First-principles data

TlNa2PS4 (I-42m); DFT-PBEsol (remark: without LO-TO splitting); highest zone-center phonon: 524 cm-1
cubic perovskite CdCsCl3, H_i^{0}, 35-atom cell, from the pure elements; TM (remark: doubtful: it includes the strain energy of another functional's geometry); formation energy: 1.9 eV
PdCo2Fe3 (P4/mmm); DFT-PBEsol; density of states within about 0.2 eV of the Fermi level: 0.688 states/eV per atom; spin polarisation near the Fermi level: -56.54 %; shear modulus (Hill average): 91.29 GPa; Young's modulus (Hill average): 238.7 GPa; elastic constant C11: 311.4 GPa; elastic constant C12: 119.9 GPa
ScMg7 (Fm-3m), Mg_i^{0}, 64-atom cell; DFT (r2SCAN); largest shift of a host atom: 1.299 Å
Ta3MoGa2C2 (P3m1), (11-20) surface, 4.6 Å film; DFT (r2SCAN); work function: 3.8 eV
Bi3In3S8 (R-3m), Cd_In (6-fold site), 1 in 6; DFT (r2SCAN); density of states within about 0.4 eV of the Fermi level: 0.204 states/eV per atom
WCr4Al (F-43m), Sb substituting for Cr, 1 in 16; rMS-RPBEl; density of states within about 0.4 eV of the Fermi level: 0.611 states/eV per atom
Sc3Co8Sn (P3m1), Zn substituting for Co (site 1 of 4), 1 in 24; DFT-PBEsol; density of states within about 0.4 eV of the Fermi level: 1.187 states/eV per atom; spin polarisation near the Fermi level: -34.77 %; net spin moment of the cell: 18.36 μB; largest spin moment on one atom: 0.997 μB
PtY2Si3 (P6/mmm), Sb_Si, 1 in 12; AM05; density of states within about 0.4 eV of the Fermi level: 0.336 states/eV per atom
Sn2Mg2GeO8 (C2/m), v_O^{0} (next to 1 Ge), 26-atom cell; LC-ωPBE; theoretical widest gap near the Fermi level: 7.466 eV; theoretical gap between filled and empty levels: 7.466 eV
Al4CuNi2 (R3m); vdW-DF2 (remark: doubtful: it includes the strain energy of another functional's geometry); formation energy: -0.2 eV/atom
As2OS2 (P1), sheet, 1 layer; r2SCAN+rVV10; formation energy: -0.5 eV/atom
W4C3Si (P6_3/mmc), N_C (site 1 of 2), 16.7% N; hybrid DFT (HSE06); density of states within about 0.4 eV of the Fermi level: 0.414 states/eV per atom
GaIr2Sr2Ge (P4mm); DFT-PBEsol; density of states within about 0.4 eV of the Fermi level: 0.491 states/eV per atom
AlZnY2 (Fm-3m), v_Y^{0}, 32-atom cell; DFT (LDA); density of states within about 0.4 eV of the Fermi level: 0.729 states/eV per atom
rock-salt ScSe, Cl_Se, 1 in 16; BEEF-vdW; substitution energy: 0.8 eV